r2SCAN+rVV10 run on triclinic C5H10N7NaO2 (P-1, no. 2), (011) surface, outermost layer H (out of NaC3H2N), subsurface H (out of CH2), H (out of HN), CO (out of CNO), N, H, N (out of CNO), N (out of HN), CH (out of CH2), NaC3HN (out of NaC3H2N) and HN finished: surface energy σ = 0.22 J/m2
HSE06 run on orthorhombic Ga(NH3)F3 (Aem2, no. 39), (100) surface, outermost layer half a plane of F, subsurface H2F, from the bulk band edges finished: ionization energy = 10.56 eV
r2SCAN run on triclinic gadolinium yttrium oxide Gd5Y11O24 (P1, no. 1), (001) surface, outermost layer GdO3, subsurface Gd2YO3 and, on the other side, outermost layer YO2, subsurface Y2O2 finished: averaged surface energy E_surf = 1.29 J/m2, occupied surface-state level above the bulk VBM = 0.35 eV, offset of the empty surface band minimum below the bulk CBM = 0.77 eV, azimuthally averaged mean surface stress (tensile > 0) = 0.3 N/m
r2SCAN run on Y2C3 (I-43d), (100) surface, ending in 4 C over Y2C finished: workfunction = 3.66 eV
HSE06 run on tetragonal ordered Mg0.8Cd0.2S (I-4m2, no. 119), H in an interstitial position (H_i) finished: (+1/-1) CTL above the VBM = 2.34 eV, (+1/-1) CTL below the CBM = 1.40 eV
r2SCAN run on hexagonal hafnium gallium carbide Hf2GaC (P6_3/mmc, no. 194), (10-10) surface, outermost layer Ga (out of Hf2Ga), subsurface 2 Hf (out of Hf2Ga) and 2 C finished: outward displacement of the outermost Ga atoms relative to the slab centre = -0.44 angstrom
r2SCAN run on hexagonal ScAlCO (P6_3mc, no. 186), (11-20) surface, outermost layer ScAlCO, subsurface ScAlCO, from the bulk band edges finished: electron affinity (EA) = 2.74 eV
r2SCAN+U run on ZnFe0.5V1.5O4 (I4_1/a, no. 88), substitutionally disordered alloy finished: ⟨d_NN(V–O)⟩ = 2.02 angstrom, ⟨d_NN(Fe–O)⟩ = 2.03 angstrom
r2SCAN+rVV10 run on Cd3SnBr8 (R-3m) finished: ionization potential (IP) of the isolated layer = 6.30 eV, monolayer electron affinity = 3.68 eV, overall nucleus-to-nucleus thickness of the 2D sheet = 3.22 angstrom, layer strain upon isolation from the bulk = -0.2 %, layer-to-layer distance in the crystal = 6.31 angstrom, shortest interlayer contact = 3.82 angstrom
r2SCAN run on FeB4 (Pnnm), (100) surface, ending in half a plane of Fe over B finished: isotropic surface stress f (tensile positive) = 2.9 N/m
r2SCAN run on hexagonal titanium nickel antimonide Ti5NiSb3 (P6_3/mcm, no. 193), isolated Cr solute atom (remark: it replaces Ni) finished: enthalpy of solution at saturation = 0.88 eV, relaxation volume ΔV_rel = 1.4 Å³ per solute atom
r2SCAN run on tetragonal U2Co2In intermetallic (P4/mbm, no. 127), (110) surface, outermost layer half a plane of In, subsurface U finished: outward displacement of the outermost In atoms relative to the slab centre = 0.10 angstrom